Calculated properties

Q: What does r2SCAN with HSE06 band edges give for a v_O center in Na2LuMoO4(PO4) [Ibca, no. 73] (16f position, fractional coordinates 0.24, 0.01, 0.57, synthesis conditions most favouring the defect) (remark: further charges may be stable)?
A: The defect formation energy E^f for a mid-gap Fermi level is 0.36 eV.

Q: What does r2SCAN+rVV10 with HSE06 band edges give for a Mg_Ge center in germanium monoxide [Pca21, no. 29]?
A: The ε(0/−1) − E_v is 1.87 eV, the E_c − ε(0/−1) is 0.84 eV, the ε(−1/−2) − E_v is 1.91 eV and the E_c − ε(−1/−2) is 0.80 eV.

Task: estimate the r2SCAN+rVV10 with HSE06 band edges result for a Sb_Te center in Te2SO7 [Pmn21, no. 31] (growth conditions giving the lowest defect formation energy).
Answer: defect formation energy ΔH_D,q (q = +1, E_F = E_V) -1.05 eV and defect formation energy ΔH_D,q (q = -1, E_F = E_V) 2.44 eV

Q: What does r2SCAN+rVV10 give for the (001) surface of Cu2MgGeTe4 [I-42m] (ending in half a plane of Cu over 2 Te)?
A: The outward relaxation of surface Cu atoms relative to the slab center is -1.25 angstrom.

Task: estimate the r²SCAN result for a (201) slab of bismuth nickel selenide BiNiSe [P213, no. 198] (top layer Ni, then BiSe2).
Answer: vacuum work function 4.5 eV

Task: estimate the r²SCAN result for the (110) YAg3P2S8 surface [C2/c, no. 15] (top layer AgS, then Ag and S, from the bulk band edges).
Answer: VBM depth below vacuum 5.4 eV

Q: What does r²SCAN give for a (21-30) slab of niobium palladium arsenide Nb9PdAs7 [P-6, no. 174] (top layer NbAs (out of Nb2As), then As and, on the other side, top layer Nb (out of Nb2As), then As)?
A: The averaged surface energy E_surf is 1.80 J/m² and the mean tensile surface stress averaged over in-plane directions is 0.0 N/m.

Task: estimate the r²SCAN result for a v_F^0 center in ErSF [P4/nmm, no. 129] (F-rich).
Answer: formation energy before geometry optimization 6.76 eV

Q: What does r²SCAN give for the (010) surface of LaAu [Cmcm] (ending in La over Au)?
A: The surface energy σ is 0.8 J/m².

Q: What does r2SCAN+rVV10 give for PdTi2S6 [P-1]?
A: The single-layer thickness (outermost atoms, center to center) is 3.49 angstrom, the basal spacing of the crystal is 5.55 angstrom and the distance of closest approach between atoms of different layers is 3.18 angstrom.

Q: What does r²SCAN give for a (110) slab of MnPt5 intermetallic [C2/m, no. 12] (top layer a half-occupied layer of Mn, then Pt)?
A: The scalar surface stress ½ Tr f (positive if tensile) is 2.2 N/m.

Q: What does r²SCAN give for a (10-11) slab of niobium vanadium sulfide Nb4VS8 [P63/mmc, no. 194] (top layer a half-occupied layer of S, then V, 2 S, 2 S and 4 Nb and, on the other side, top layer a half-occupied layer of S, then 2 S and 4 Nb)?
A: The averaged surface energy E_surf is 1.09 J/m² and the mean tensile surface stress averaged over in-plane directions is 1.0 N/m.

Q: What does r²SCAN give for the europium gold arsenide EuAuAs [P63/mmc, no. 194]?
A: The nearest-neighbour bond length d(Au–As) is 2.57 angstrom and the nearest-neighbour bond length d(Eu–Au) is 3.30 angstrom.

Q: What does r²SCAN give for a disordered solid solution of In6W0.25Te0.75O12 [R-3, no. 148]?
A: The mean nearest-neighbor W–O bond distance is 1.93 angstrom and the mean nearest-neighbor Te–O bond distance is 1.94 angstrom.

Task: estimate the r2SCAN+rVV10 with HSE06 band edges result for a v_Te center in SrCaTeSe [R3m, no. 160] (remark: further charges may be stable).
Answer: number of unpaired spins in charge state +2 0.00, number of unpaired spins in charge state +1 1 and number of unpaired spins in charge state 0 0.00

Q: What does DD-RSH-CAM give for O vacancy in ZnO [P63mc] (site 2b at 1/3 2/3 0.29) (remark: further charges may be stable)?
A: The ε(+2/0) − E_v is 2.63 eV and the E_c − ε(+2/0) is 1.15 eV.

Q: What does r2SCAN+rVV10 with HSE06 band edges give for a Sm substitutional on Ag in InAgTeS [Cc] (remark: further charges may be stable; 4f levels left out)?
A: The ε(+2/0) − E_v is 0.97 eV and the E_c − ε(+2/0) is 0.18 eV.

Task: estimate the r2SCAN with HSE06 band edges result for Hf vacancy in Hf2ON2 [I4/mmm] (in the growth that favours it most) (remark: further charges may be stable).
Answer: defect formation energy ΔH_D,q (q = -2, E_F = E_V) 13.28 eV, defect formation energy ΔH_D,q (q = -3, E_F = E_V) 14.49 eV and defect formation energy ΔH_D,q (q = -4, E_F = E_V) 16.15 eV

Task: estimate the r2SCAN with HSE06 band edges result for Cd vacancy in CdAl4As4Se [R3m] (remark: further charges may be stable).
Answer: ε(−1/−2) − E_v 1.08 eV and E_c − ε(−1/−2) 1.16 eV

Task: estimate the r²SCAN result for a disordered solid solution of Hf0.75Ti0.25O2 [P21/c, no. 14].
Answer: average volume per atom 11 Å^3/atom

Task: estimate the r²SCAN result for the (100) barium germanate surface [P212121, no. 19] (top layer Ge, then Ba2O6).
Answer: offset of occupied surface levels above the VB edge 1.00 eV and scalar surface stress ½ Tr f (positive if tensile) -0.7 N/m

Q: What does r²SCAN give for a (10-10) slab of manganese aluminum carbide Mn2AlC [P63/mmc, no. 194] (top layer Al (out of Mn2Al), then 2 Mn (out of Mn2Al) and 2 C)?
A: The outward relaxation of surface Al atoms relative to the slab center is -0.08 angstrom.

Task: estimate the r2SCAN+rVV10 with HSE06 band edges result for a S_Te center in BiInTeS2 [P21/m, no. 11] (growth conditions giving the lowest defect formation energy) (remark: further charges may be stable).
Answer: defect formation energy E^f for a mid-gap Fermi level 0.18 eV

Q: What does r²SCAN give for a v_Ba^0 center in BaCuIn2 intermetallic [Cmcm, no. 63] (Ba-rich)?
A: The formation energy before geometry optimization is 2.76 eV and the change in total magnetization is 0.0 μB.